Computed values

* Pd3AuTe8 (C2/m, No. 12): r2SCAN+rVV10 E_form -0.27 eV per atom
* CaPd4B (Pnma, No. 62): r2SCAN E_form -0.56 eV per atom
* Ca2PbCdCl8 (P2/m, No. 10): r2SCAN+rVV10 E_form -2.09 eV per atom
* LaYPt2Ga2 (P-3m1, No. 164): r2SCAN E_form -1.14 eV per atom
* K3Tl2Br5 (C2/m, No. 12): r2SCAN+rVV10 E_form -1.50 eV per atom
* YNi3Si2 (C2/m): r2SCAN E_form -0.77 eV per atom
* ScZr3Pd4 (I4/mmm, No. 139): r2SCAN E_form -0.66 eV per atom
* Y8CuAg2 (C2/m, No. 12): r2SCAN E_form -0.12 eV per atom
* TaCoB (Pmmn, No. 59): r2SCAN E_form -0.60 eV per atom
* InSn3I8 (R-3m): r2SCAN+rVV10 E_form -0.51 eV per atom
* PaInBi2 (P4/mmm, No. 123): r2SCAN+rVV10 E_form -0.23 eV per atom
* Ca2InBiN (P4/mmm): r2SCAN E_form -0.77 eV per atom
* K2ScP2S7 (P-1, No. 2): r2SCAN+rVV10 E_form -1.13 eV per atom
* C12H21N2NaS (P-1): r2SCAN+rVV10 E_form -0.14 eV per atom
* ScNb2C2 (C2/c, No. 15): r2SCAN E_form -0.64 eV per atom
* KNa5I6 (C2/m, No. 12): r2SCAN+rVV10 E_form -1.50 eV per atom
* Sr5Ca3Mn3Ti5O24 (P1, No. 1): r2SCAN+U E_form -3.10 eV per atom
* FeRuPtGa (F-43m): r2SCAN E_form -0.39 eV per atom
* GeSbSe (Pnna, No. 52): r2SCAN+rVV10 E_form -0.15 eV per atom
* RbLaIn2Br6 (R3, No. 146): r2SCAN+rVV10 E_form -1.55 eV per atom
* Mg2Pd4Pt2B (I4/mmm, No. 139): r2SCAN E_form -0.65 eV per atom
* Ca3AgIn3Sn2 (P-62m, No. 189): r2SCAN E_form -0.57 eV per atom
* Mn2Te3 (P63/mcm, No. 193): r2SCAN E_form -0.41 eV per atom
* MgCoIrGa (F-43m, No. 216): r2SCAN E_form -0.31 eV per atom